r2SCAN+D3(BJ) gives Pb2ZnI6 (space group P-31m, trigonal) (in the Pb2CdI6 lattice) a theoretical electronic band gap of 2.4 eV.

HSE03+SOC predicts that Ti2MoNi (space group P4/mmm) has a theoretical electronic band gap of 0.0 eV.

HSE06 gives MgCdSn2As4 (space group I-4) a theoretical electronic band gap of 0.8 eV.

AM05 predicts that B3N2P (space group I-4m2, tetragonal) has a theoretical electronic band gap of 1.1 eV.

HSE12 predicts that ZrNbGe2Sb2 (space group P4mm, tetragonal) has a theoretical electronic band gap of 0.0 eV.

LDA gives InAlSb2 (space group P-4m2, tetragonal) a theoretical electronic band gap of 0.5 eV.

BEEF-vdW predicts that Zn2Cd4SeTe5 (space group P3m1, trigonal) (-1.5% (0001) biaxial strain) has a theoretical electronic band gap of 0.4 eV.

HSE06 predicts that Sc3S4 (space group I4/mmm, tetragonal) has a theoretical electronic band gap of 0.0 eV.

HSE06 predicts that SrYAgSeTe2 (space group Cmcm, orthorhombic) has a theoretical electronic band gap of 1.6 eV.

QSGW predicts that H2HgF4 (space group C2/m, monoclinic) has a theoretical electronic band gap of 7.7 eV.

HSE06 gives SnBeSeTe (space group P63mc) a theoretical electronic band gap of 0.7 eV.

r2SCAN predicts that TiW2Sb (space group P42/mmc) has a theoretical electronic band gap of 0.0 eV.

HSE06 predicts that BaPtS (space group P63/mmc) has a theoretical electronic band gap of 0.0 eV.

DD-RSH-CAM gives MgCd3SSe3 (space group R3m, rhombohedral) (under biaxial strain of +2% in the (0001) plane, other dimensions fixed) a theoretical electronic band gap of 2.3 eV.

HSE06 gives AgBC4P4 (space group P-43m, cubic) a theoretical electronic band gap of 4.0 eV.

HSE06+D3(BJ) predicts that Pt3Se4Te2 (space group P3m1) (at 2 GPa) has a theoretical electronic band gap of 0.0 eV.